We ran rev-vdW-DF2 on Al(hfac)I2 adsorbed on Al/Cu-terminated η2-CuAl(001) (axes b < c < a) (hfac: hexafluoroacetylacetonate) and found that its d_max(C-C) within the adsorbate is 1.52 Å and its maximum C–F bond distance in the adsorbate is 1.37 Å.